Simulation summary

tetragonal TaNbP2O10 (space group P4mm, tetragonal) by WC => transverse acoustic velocity vT in polycrystalline form 3.764 km/s, Debye characteristic temperature from elastic data 547.7 K
triclinic K8TiPbO8 (space group P1, triclinic) by MACE-MPA-0 (machine-learned potential) => transverse acoustic velocity vT in polycrystalline form 2.138 km/s, Debye characteristic temperature from elastic data 259.2 K
Li3PSe2S2 (space group Fmm2) by SevenNet-0+D3(BJ) (machine-learned potential) => transverse acoustic velocity vT in polycrystalline form 1.449 km/s, Debye characteristic temperature from elastic data 179.3 K
orthorhombic Cd3ZnTe2Se2 (space group Cmm2, orthorhombic) by DFT-PBEsol => transverse acoustic velocity vT in polycrystalline form 1.621 km/s, Debye characteristic temperature from elastic data 175.2 K
tetragonal HfZrN2 (space group P4/mmm, tetragonal) by DFT (r2SCAN) => transverse acoustic velocity vT in polycrystalline form 3.940 km/s, Debye characteristic temperature from elastic data 572.6 K
HfGeSi4N8 (space group R3m) by DFT (LDA) => transverse acoustic velocity vT in polycrystalline form 5.459 km/s, Debye characteristic temperature from elastic data 856.2 K
cubic Sc4C3N (space group Pm-3m, cubic) by MACE-MPA-0 (machine-learned potential) => transverse acoustic velocity vT in polycrystalline form 4.511 km/s, Debye characteristic temperature from elastic data 643.6 K
monoclinic Mg2Zn6S6SeTe (space group Cm, monoclinic) by SevenNet-l3i5+D3(BJ) (machine-learned potential) => transverse acoustic velocity vT in polycrystalline form 2.262 km/s, Debye characteristic temperature from elastic data 271.9 K
triclinic AlInPO5 (space group P1, triclinic) by SevenNet-l3i5+D3(BJ) (machine-learned potential) => transverse acoustic velocity vT in polycrystalline form 3.030 km/s, Debye characteristic temperature from elastic data 439.1 K
cubic Al3Co (space group Pm-3m, cubic) by EAM (force field) => transverse acoustic velocity vT in polycrystalline form 2.879 km/s, Debye characteristic temperature from elastic data 394.6 K
trigonal Mg3ZnSiGeO8 (space group P3m1, trigonal) by DFT-PBEsol => transverse acoustic velocity vT in polycrystalline form 3.351 km/s, Debye characteristic temperature from elastic data 507.5 K
L12-ordered AgAu3 by MACE-MPA-0 (machine-learned potential) => transverse acoustic velocity vT in polycrystalline form 1.207 km/s, Debye characteristic temperature from elastic data 155.3 K
monoclinic Co2Os (space group C2/c, monoclinic) by PET-OMat-S (machine-learned potential) => transverse acoustic velocity vT in polycrystalline form 3.034 km/s, Debye characteristic temperature from elastic data 442.3 K
monoclinic Ca2HfSnO6 (space group P21/c, monoclinic) by SevenNet-l3i5+D3(BJ) (machine-learned potential) => transverse acoustic velocity vT in polycrystalline form 3.694 km/s, Debye characteristic temperature from elastic data 525.6 K
monoclinic Ta3Nb3PN5 (space group C2, monoclinic) by PET-OMAD-S (machine-learned potential) => transverse acoustic velocity vT in polycrystalline form 3.931 km/s, Debye characteristic temperature from elastic data 575.0 K
monoclinic MgZnCd4Te6 (space group Cm, monoclinic) by PET-OMat-S (machine-learned potential) => transverse acoustic velocity vT in polycrystalline form 1.638 km/s, Debye characteristic temperature from elastic data 167.4 K
monoclinic Pd2AuAgCu2Sn2 (space group Pm, monoclinic) by PET-OMAD-S (machine-learned potential) => transverse acoustic velocity vT in polycrystalline form 1.603 km/s, Debye characteristic temperature from elastic data 213.9 K
tetragonal Pb2MoWO8 (space group I-4, tetragonal) by DFT (r2SCAN) => transverse acoustic velocity vT in polycrystalline form 1.869 km/s, Debye characteristic temperature from elastic data 253.4 K
cubic Ga4Sb3As (space group P-43m, cubic) by PET-MAD-S 1.6 (machine-learned potential) => transverse acoustic velocity vT in polycrystalline form 2.414 km/s, Debye characteristic temperature from elastic data 264.8 K
SnGe2Te2Se (space group P1) by SevenNet-l3i5 (machine-learned potential) => transverse acoustic velocity vT in polycrystalline form 1.440 km/s, Debye characteristic temperature from elastic data 156.7 K
MnZn3S4 (space group Pm-3m) by PET-OMat-S (machine-learned potential) => transverse acoustic velocity vT in polycrystalline form 2.906 km/s, Debye characteristic temperature from elastic data 377.1 K
monoclinic Si4GeCSn2 (space group Cm, monoclinic) by PET-OMAD-S (machine-learned potential) => transverse acoustic velocity vT in polycrystalline form 3.135 km/s, Debye characteristic temperature from elastic data 378.9 K
rhombohedral Li4TaNb3O12 (space group R3, rhombohedral) by MACE-MPA-0 (machine-learned potential) => transverse acoustic velocity vT in polycrystalline form 3.334 km/s, Debye characteristic temperature from elastic data 495.3 K
rhombohedral MgZnScAl3O8 (space group R3m, rhombohedral) by SevenNet-l3i5 (machine-learned potential) => transverse acoustic velocity vT in polycrystalline form 4.666 km/s, Debye characteristic temperature from elastic data 710.5 K
rhombohedral Sn4Se7S (space group R3m, rhombohedral) by PET-OMAD-S (machine-learned potential) => transverse acoustic velocity vT in polycrystalline form 2.026 km/s, Debye characteristic temperature from elastic data 226.5 K
monoclinic Ca2Mg4AsN3 (space group Cm, monoclinic) by PET-MAD-S 1.6 (machine-learned potential) => transverse acoustic velocity vT in polycrystalline form 4.033 km/s, Debye characteristic temperature from elastic data 533.4 K
triclinic Pd3PtSe4S4 (space group P-1, triclinic) by MACE-MPA-0 (machine-learned potential) (remark: doubtful: it relaxed to a cell whose proportions differ from the given one's by over 8%) => transverse acoustic velocity vT in polycrystalline form 1.806 km/s, Debye characteristic temperature from elastic data 208.0 K
monoclinic Ga4ScAlN6 (space group Cm, monoclinic) by r2SCAN+D3(BJ) => transverse acoustic velocity vT in polycrystalline form 4.186 km/s, Debye characteristic temperature from elastic data 614.9 K
rhombohedral Cd2Al3CrS8 (space group R-3m, rhombohedral) by PET-OMat-S (machine-learned potential) => transverse acoustic velocity vT in polycrystalline form 2.875 km/s, Debye characteristic temperature from elastic data 354.9 K
cubic MgZn3Se4 (space group P-43m, cubic) by PET-MAD-S 1.6 (machine-learned potential) => transverse acoustic velocity vT in polycrystalline form 2.345 km/s, Debye characteristic temperature from elastic data 272.1 K
cubic Si5Ge3 (space group P-43m, cubic) by DFT (r2SCAN) => transverse acoustic velocity vT in polycrystalline form 4.264 km/s, Debye characteristic temperature from elastic data 507.2 K
monoclinic Li3GaAlInO6 (space group Cm, monoclinic) by MACE-MPA-0 (machine-learned potential) => transverse acoustic velocity vT in polycrystalline form 3.864 km/s, Debye characteristic temperature from elastic data 599.0 K